Task: estimate the r2SCAN result for an O atom (bonded to 2 In and 1 Zn; 2.28 Å from the defect) at an O vacancy holding two H (charge +2; as one H on metal and a hydroxyl; the missing O was bonded to 2 In and 1 Ga; nearest metals Ga at 1.9 Å, In at 2.0 Å, In at 2.3 Å, Ga at 3.3 Å and Zn at 3.6 Å) in amorphous InGaZnO$_{4}$ generated with a cooling rate of 3 K/ps (remark: not checked against measurements; a learned potential made the glass; without the cell's charged background, about 0.2 eV higher per unit of positive charge; with the core hole its sign may differ).
Answer: initial-state O 1s core-level binding energy shift relative to the O average in the defect-free film -0.38 eV and O 1s BE shift (initial state only, same atom, defective minus pristine) 0.27 eV